{"formula": "Cr₄Zn₂CN", "sg": "P3̄m1", "xc": "DFT-r2SCAN", "volume [Å³ per atom]": 12}
{"formula": "Ba₃Zn₂In", "sg": "P4/mmm", "xc": "DFT-r2SCAN", "volume [Å³ per atom]": 36}
{"formula": "AgIn₈", "sg": "I4/mmm", "xc": "DFT-r2SCAN", "volume [Å³ per atom]": 25}
{"formula": "MnPd₉Ag₂", "sg": "P4/mmm", "xc": "DFT-r2SCAN", "volume [Å³ per atom]": 15}
{"formula": "Sr₂MnN₃", "sg": "P1̄", "xc": "DFT-r2SCAN", "volume [Å³ per atom]": 15}
{"formula": "C₃₀H₂₂Fe₂N₄O₄", "sg": "P1̄", "xc": "r²SCAN+rVV10", "volume [Å³ per atom]": 10}
{"formula": "Ba(NH3)2Se2", "sg": "P-1", "xc": "r²SCAN+rVV10", "volume [Å³ per atom]": 14}
{"formula": "CsBaCoF₆", "sg": "Imma", "xc": "r²SCAN+U", "volume [Å³ per atom]": 19}